Simulation summary

[GGA-PBEsol] Ge2 La1 Mn6 Sn4 (space group P6/mmm, #191) (remark: without LO-TO splitting): highest optical phonon frequency at Γ = 254 1/cm
[r²SCAN] Au1 P8 Pd3 (space group R-3, #148), neutral O_i, 24-site supercell, all Δμ = 0 relative to the elemental phases: ΔE_f = -0.24 eV
[r²SCAN] C1 In1 Ti1 V1 (space group P63mc, #186), neutral Ti_i, 32-site supercell, all Δμ = 0 relative to the elemental phases: ΔE_f = 5.53 eV
[GGA-PBEsol] Bi2 Mg6 N1 (space group Fm-3m, #225), neutral V_Mg, 36-site supercell, all Δμ = 0 relative to the elemental phases: ΔE_f = -0.18 eV
[vdW-DF-cx] Ir2 Pt1, slab model of the (010) surface, about 12 Å thick, with rhodium in place of the outermost iridium: work function φ = 5.55 eV
[r²SCAN] Mo1 Ni2 (space group P6/mmm, #191), Fe_Ni, 1 of 24 replaced: mean density of states in a window of roughly ±0.4 eV centred on E_F = 0.883 states/eV per atom, near-E_F spin polarization = -14.37 %, net spin magnetization integrated over the cell = 5.47 Bohr magnetons, maximum spin magnetic moment on a single atom = 3.060 Bohr magnetons
[SevenNet-l3i5 (machine-learned potential)] B1 Cu2 Rh4 Sc2 (space group I4/mmm, #139), C_B, 1 of 4 replaced: substitution energy = 1.36 eV
[r²SCAN] PtAuCuIn (space group I-4m2), (100) surface, 4.0 Å film: work function φ = 4.48 eV